DFT results

compound	case	method	remark	result
an O vacancy near the interface of amorphous SiO2 on amorphous InGaZnO4 (model 2)	1.7 Å into the amorphous SiO2 from interface 1	HISS	one site in one model; includes a wider rearrangement of the stack; the same calculation in HSE06 missed its lab check	Et − Ev (+2/0), a-InGaZnO4 2.81 eV
interstitial O atom in the vicinity of the a-HfO2/a-InGaZnO4 interface	defect 5.9 Å deep in amorphous InGaZnO4 from interface 2, attached to 1 In, 1 O and 1 Zn when its charge is 0, to 1 Ga, 1 In and 1 Zn when it is -2	HISS	one site in one model; its depth differs with its charge; the same calculation in HSE06 missed its lab check	Et − Ev (0/-2), a-InGaZnO4 2.48 eV